otherwise H-covered Si(001)-2×1, band of the Si-Cl stretch of Cl bonded to Si (one mode per cell) at the reacting site after the step BCl3(g) → BCl2* + Cl* (at the two atoms of one dimer (bare Si and bare Si)), 2.4 nm² cell / rev-vdW-DF2 (remark: the product may have lower forms) / bond length averaged over the stretching bonds 2.102 Å
monoclinic HfO$_{2}$, Si substituting for Hf complexed with Si substituting for Hf, charge +1, spin 1/2, about C1 symmetry, nucleus: O with 3 Hf at 2.02 to 2.17 Å, 4.8 Å from the atom with the most spin / hybrid DFT (HSE06) (remark: the sign means little, as η is near 1) / ¹⁷O NQCC -0.63 MHz / η 0.99